DFT results

crystal  system  method  remark  Ti-F distance at the transition state (a bond that the reaction forms) [Å]  F-H distance at the transition state (a bond that the reaction forms) [Å]  O-H distance at the transition state (a bond that the reaction forms) [Å]  F-H distance at the transition state (a bond that the reaction breaks, shorter of two) [Å]  F-H distance at the transition state (a bond that the reaction breaks, longer of two) [Å]  lower bound on the transition state's imaginary frequency [cm-1]
rutile TiO2(110) after surface fluorination to a terminal F coverage of 5.2/nm² and a bridging F coverage of 5.2/nm²  etch step *TiF2 + *O + HF(g) + HF(g) → *TiF2-F + *O-H + HF(g) (HF splitting its H-F bond over TiF2 and O, with a second HF as the proton's relay), site containing one Ti center with initial ligands O (1.86, 1.90, 1.90, 2.02 Å) and F (1.97, 1.97 Å), 1.15 nm² slab cell  r2SCAN+rVV10  sensitive to the slab's thickness; the surface is metastable, as it has a lower form  2.01  1.11  1.23  1.17  1.19  985